Simulation summary

When a Cr-on-Se substitution (site 2 of 2) in beta-O2Se (space group Pmc21, no. 26) (site fraction 1/8) is calculated with r2SCAN+rVV10 (remark: doubtful), the ΔE_sub is -2.50 eV.

When the neutral O vacancy (site 3 of 4) in CoNa4O4 (space group P-1, no. 2) (36-atom supercell, elemental reference states) is calculated with DFT (PBEsol) (remark: not the ground state), the defect formation enthalpy ΔH_f is 2.64 eV.

When a C-on-B substitution in BFeNi (space group Pnma, no. 62) (site fraction 1/8) is calculated with r2SCAN+rVV10, the ΔE_sub is 1.67 eV.

We ran optB88-vdW on Cr5Ir (space group P4/mmm, no. 123) (remark: doubtful: it includes the strain energy of another functional's geometry) and found that its ΔH_f is 0.02 eV per atom.